Simulation summary

Crystal; System; Functional; Remark; Electron optical mass parallel to c for the rigid-band host at equal carrier concentration [m0]; m_opt,⊥c (undoped host, RBA, matched electron concentration) [m0]
heavily doped InGaZnO₄ (R3m) in which 1.4×10²¹ rhenium atoms per cm³ replace 11.1% of the indium atoms; crystalline, separate Ga and Zn layers, periodic dopants (q = 0), undoped r2SCAN cell, w/o SOC; TASK on r2SCAN geometries; the same calculation in HSE06 missed its lab check; 0.557; 0.444